Computed values

formula  space group  system  functional  remark  result
MoWTa<sub>2</sub>S<sub>8</sub>  P3m1  neutral W<sub>Ta</sub> center (site 1 of 2), 48-atom host supercell, chemical potentials taken from the elemental phases  r2SCAN+D3(BJ)  -  energy of formation 0.77 eV
Bi<sub>2</sub>SbTe  R-3m  (11-20)-oriented surface, film thickness 11.5 Å  r²SCAN  doubtful: it includes the strain energy of another functional's geometry  γ<sub>surf</sub> 0.23 J m-2
SnInMg<sub>2</sub>Sr  I4mm  -  PET-MAD-S 1.6 (machine-learned potential)  -  volume 28.0 A^3/atom
LaY3In2  Pmc21  -  HSE12  -  computed band gap 0.00 eV